Q: What does r²SCAN+rVV10 give for TiSi2S4Br3 (Imma)?
A: The energy above competing phases is 33 meV/atom.

Q: What does r2SCAN meta-GGA give for intermetallic GdRh₃Pb₂ (P3̄m1, no. 164)?
A: The energy of formation is -0.4 eV per atom.

Task: estimate the DFT (PBE) result for Ta6Ni5B4 (Imm2).
Answer: energy of formation -0.6 eV per atom

Q: What does r2SCAN meta-GGA give for potassium bismuth gold oxide (K₂BiAuO₄) (P1̄, no. 2)?
A: The density is 5.84 g/cm³, the energy above competing phases is 17 meV/atom and the cohesive energy is 3.53 eV/atom.

Task: estimate the the Bethe-Salpeter equation (on r²SCAN's bands) result for Cd1 Mo1 O6 Te1 (P4̄2₁m, no. 113) (gap: HSE06).
Answer: binding energy of the lowest singlet exciton by the Bethe-Salpeter equation 0.820 eV, height of the first bright exciton above the lowest singlet 0.000 meV, total oscillator strength of the first bright exciton 1.41 per nm³, best-polarised oscillator strength of the first bright exciton 2.1 per nm³ and height of the lowest singlet exciton above the lowest triplet 710.5 meV

Q: What does r2SCAN meta-GGA give for Cs4 I1 S4 Ta1 (Pmc2₁, no. 26)?
A: The net moment is 0.0 μB per atom.

Task: estimate the r2SCAN meta-GGA result for sodium nickel oxide (Na₄NiO₄) (P4₂/nmc, no. 137).
Answer: calculated band gap 0.8 eV

Task: estimate the r²SCAN+rVV10 result for B1 Cl2 Cs1 O3 Zn2 (R32, no. 155).
Answer: bulk modulus 38 GPa

Q: What does r2SCAN meta-GGA give for scandium tantalum oxide (ScTaO₄) (P2₁, no. 4)?
A: The density is 7.38 g/cm³, the energy above competing phases is 31 meV/atom and the cohesive energy is 7.34 eV/atom.

Task: estimate the r²SCAN+U result for H1 O10 V4 (Aem2, no. 39).
Answer: largest atomic moment 0.65 μB, magnetisation 0.00 T and lead of parallel spins over the best other order -16 meV per magnetic atom

Q: What does DD-r²SCANH give for cristobalite-type BPO4 (I-4)?
A: The excess of the least direct gap over the band gap by DD-r2SCANH is 0.16 eV.

Q: What does r²SCAN+rVV10 give for HoAlS3 (R32)?
A: The volume is 21 Å³ per atom.